Simulation summary

- NaNbO2 [P63/mmc]: r2SCAN density 5.64 g/cm³, energy above competing phases -88 meV/atom, cohesive energy 5.76 eV/atom
- CsAu2Sn2 [No. 12]: r2SCAN density 7.73 g/cm³, energy above competing phases 5 meV/atom, cohesive energy 3.13 eV/atom, states at Fermi level 0.27 per eV per atom
- ScNbO4 [P-421m]: r2SCAN density 4.71 g/cm³, energy above competing phases 30 meV/atom, cohesive energy 6.97 eV/atom
- full-Heusler Fe2TiSb: r2SCAN density 8.38 g/cm³, cohesive energy 4.29 eV/atom, states at Fermi level 0.285 per eV per atom
- AlIn[Co(CN)6]2 framework at an applied strain of +1.2%: PBE-D4 density 1.81 g/cm³, largest sphere that fits 3.60 Å
- ErNi2B2 [C2/c]: r2SCAN density 8.65 g/cm³, energy above competing phases -18 meV/atom, states at Fermi level 0.46 per eV per atom
- FeSi-type RhSn: r2SCAN density 10.75 g/cm³, energy above competing phases 27 meV/atom, cohesive energy 4.81 eV/atom, states at Fermi level 0.22 per eV per atom
- ScNiGa5 [No. 123]: r2SCAN density 6.73 g/cm³, energy above competing phases -7 meV/atom, cohesive energy 3.73 eV/atom, states at Fermi level 0.34 per eV per atom